First-principles data

We ran rev-vdW-DF2 on SiH2(NMe2)2 adsorbed on bare NiAl(110) (coverage 1.08 per nm², intact) (remark: the same calculation in r2SCAN+rVV10 missed its lab check) and found that its adsorption energy, defined as E(adsorbate/surface) − E(surface) − E(free adsorbate) is -1.84 eV.

We ran r²SCAN+rVV10 on Al(CH3)2Cl/Mo(110) (clean surface) (not dissociated, surface concentration 0.89E14 cm-2) (remark: this method missed its lab check; counts from the monomer, though the vapour can be largely dimers; at best metastable, as a reacted form is lower in r2SCAN+rVV10) and found that its adsorption energy, defined as E(adsorbate/surface) − E(surface) − E(free adsorbate) is -2.30 eV.

We ran vdW-DF2 on N2H4 adsorbed on bare RuAl(110) (coverage 1.00 per nm², intact) (remark: the same calculation in r2SCAN+rVV10 missed its lab check) and found that its adsorption energy, defined as E(adsorbate/surface) − E(surface) − E(free adsorbate) is -0.92 eV.

We ran HSE06-D3//r²SCAN+rVV10 on EtSH adsorbed on GaN(0001), with OH on three in four of the top Ga atoms and H2O on the rest (not dissociated, surface concentration 0.95E14 cm-2) (remark: not checked against measurements; the slab has an unscreened polarization field; the surface is metastable, as it has a lower form) and found that its adsorption energy, defined as E(adsorbate/surface) − E(surface) − E(free adsorbate) is -0.56 eV.

When HfCp2Cl2 adsorbed on α-cristobalite SiO2(101) with 4.9 single silanols per nm² (coverage 0.61 per nm², intact) is calculated with r²SCAN+rVV10 (remark: this method missed its lab check), the adsorption energy, defined as E(adsorbate/surface) − E(surface) − E(free adsorbate) is -0.91 eV.

We ran r²SCAN+rVV10 on Mo(CO)6 adsorbed on bare bixbyite-structured Y2O3(111) (not dissociated, surface concentration 0.52E14 cm-2) (remark: not checked against measurements) and found that its adsorption energy, defined as E(adsorbate/surface) − E(surface) − E(free adsorbate) is -2.09 eV.

We ran ωB97M-V//r²SCAN+rVV10 on WCl5 adsorbed on the hydroxylated α-Al2O3 (0001) surface (15.3 bridging OH nm⁻²) (not dissociated, surface concentration 0.73E14 cm-2) (remark: not checked against measurements; at best metastable, as a reacted form is lower in r2SCAN+rVV10; a bond of the surface opens) and found that its adsorption energy, defined as E(adsorbate/surface) − E(surface) − E(free adsorbate) is -1.33 eV.

When MoOCl4 adsorbed on hydroxylated monoclinic HfO2(-111), with 2.3 terminal OH and 2.3 bridging OH per nm² (coverage 0.76 per nm², intact) is calculated with r²SCAN+rVV10 (remark: not checked against measurements; partly dissociated, with a bond stretched by over 18%; a bond of the surface opens), the adsorption energy, defined as E(adsorbate/surface) − E(surface) − E(free adsorbate) is -2.59 eV.

We ran optB88-vdW//rev-vdW-DF2 on AlCl adsorbed on the Co(0001) surface (remark: the same calculation in rev-vdW-DF2 missed its lab check) and found that its energy of adsorption (negative = exothermic) is -2.61 eV and its energy of formation from Al(s), HCl(g) and H2(g) is -2.41 eV.

We ran vdW-DF2 on CH4 adsorbed on clean cubic TaN(100) (distorted) (not dissociated, surface concentration 0.65E14 cm-2) (remark: the same calculation in r2SCAN+rVV10 missed its lab check; the thin slab distorts; the surface is metastable, as it has a lower form) and found that its adsorption energy, defined as E(adsorbate/surface) − E(surface) − E(free adsorbate) is -0.14 eV.

We ran HSE06-D3//r²SCAN+rVV10 on MoO2Cl2 adsorbed on Si(100)-(2×1), with one OH and one H on each dimer, and every OH on the same side of the row (coverage 0.85 per nm², intact) (remark: not checked against measurements; at best metastable, as a reacted form is lower in r2SCAN+rVV10) and found that its adsorption energy, defined as E(adsorbate/surface) − E(surface) − E(free adsorbate) is -1.05 eV.

We ran RPBE//rev-vdW-DF2 on PF3 adsorbed on Ru(0001) precovered with 5.9 CO per nm² (1.02 nm² cell) (remark: the same calculation in rev-vdW-DF2 missed its lab check on clean surfaces) and found that its energy of adsorption (negative = exothermic) is -0.86 eV and its coverage-induced change in adsorption energy from the clean surface (positive if weaker) is 0.35 eV.

We ran RPBE on NO adsorbed on TiN(111), with a full layer of NH in the places of the next N (coverage 1.08 per nm², intact) (remark: not checked against measurements; an idealized termination; a bond of the surface opens) and found that its adsorption energy, defined as E(adsorbate/surface) − E(surface) − E(free adsorbate) is -0.10 eV.

When Hf(NMe2)4 adsorbed on amorphous Si3N4 with 4.3 NH2 and 4.3 NH per nm² (not dissociated, surface concentration 0.86E14 cm-2) is calculated with RPBE-D3//r²SCAN+rVV10 (remark: not checked against measurements; one small patch, and a learned potential made the glass; the surface is metastable, as it has a lower form; a bond of the surface opens), the adsorption energy, defined as E(adsorbate/surface) − E(surface) − E(free adsorbate) is -1.70 eV.

When SiCl4 adsorbed on GaAs(100)-(2×2), ending in As-S pairs (not dissociated, surface concentration 0.78E14 cm-2) is calculated with r²SCAN+rVV10 (remark: not checked against measurements), the adsorption energy, defined as E(adsorbate/surface) − E(surface) − E(free adsorbate) is -0.51 eV.

When adsorbed SF6 on hydroxylated anatase-TiO2(001), 4.7 terminal OH/nm² (not dissociated, surface concentration 0.78E14 cm-2) is calculated with rev-vdW-DF2//r²SCAN+rVV10 (remark: not checked against measurements; the real surface's reconstruction is left out), the adsorption energy, defined as E(adsorbate/surface) − E(surface) − E(free adsorbate) is -0.21 eV.

We ran r²SCAN+rVV10//rev-vdW-DF2 on MoOCl4 bound to the (001) face of β-Mo2N terminated by both molybdenum and nitrogen (remark: the same calculation in rev-vdW-DF2 missed its lab check; some starts fell apart, so it may be short-lived) and found that its energy of adsorption (negative = exothermic) is -6.99 eV and its reaction energy to form it from solid molybdenum and gaseous HCl, H2O and H2 is -7.68 eV.

We ran r²SCAN+rVV10//rev-vdW-DF2 on MoI4 on Si-terminated Mo3Si(110) (remark: the same calculation in rev-vdW-DF2 missed its lab check) and found that its energy of adsorption (negative = exothermic) is -3.80 eV and its energy of formation from Mo(s), HI(g) and H2(g) is -5.16 eV.

We ran optB88-vdW//rev-vdW-DF2 on CH3C(CH2)OH adsorbed on Cu(111) (remark: the same calculation in rev-vdW-DF2 missed its lab check) and found that its energy of adsorption (negative = exothermic) is -0.67 eV and its formation energy referenced to gas-phase CH4, H2O and H2 is 2.64 eV.

We ran RPBE//rev-vdW-DF2 on the SiO adsorbate on the Si termination of hexagonal MoSi2(10-11) (remark: the same calculation in rev-vdW-DF2 missed its lab check) and found that its energy of adsorption (negative = exothermic) is -2.00 eV and its formation energy referenced to gas-phase H2O, SiH4 and H2 is -0.65 eV.

We ran RPBE//rev-vdW-DF2 on SiH4 adsorbed on Ni/Si-terminated NiSi(111) precovered with 1.9 acac per nm² (1.54 nm² cell, acac: acetylacetonate) (remark: the same calculation in rev-vdW-DF2 missed its lab check on clean surfaces) and found that its energy of adsorption (negative = exothermic) is 0.20 eV.

When atomic Cl adsorbed on hydroxylated tetragonal SrTiO3(001), SrO-ended, with 3.3 OH that bridge two Sr and 3.3 lattice OH per nm² (areal density of adsorbates: 0.83 nm⁻²) is calculated with r²SCAN+rVV10 (remark: not checked against measurements; the real surface's reconstruction is left out; the surface is metastable, as it has a lower form; a bond of the surface opens), the adsorption energy, defined as E(adsorbate/surface) − E(surface) − E(free adsorbate) is -1.86 eV and the ΔE_ads relative to ½ Cl2(g) is -0.55 eV.

When GaEt3 adsorbed on Si0.5Ge0.5(100)-(2×1), with one H on each dimer atom (not dissociated, surface concentration 0.82E14 cm-2) is calculated with HSE06-D3//r²SCAN+rVV10 (remark: not checked against measurements; one random arrangement of the alloy), the adsorption energy, defined as E(adsorbate/surface) − E(surface) − E(free adsorbate) is -0.80 eV.

When MoF6 adsorbed on bare Ge(100), with buckled dimers (p(2×2)) (coverage 0.78 per nm², intact) is calculated with rev-vdW-DF2//r²SCAN+rVV10 (remark: the same calculation in r2SCAN+rVV10 missed its lab check; partly dissociated, with a bond stretched by over 18%; the gap nearly closes, so it's sensitive to the cell and method), the adsorption energy, defined as E(adsorbate/surface) − E(surface) − E(free adsorbate) is -1.27 eV.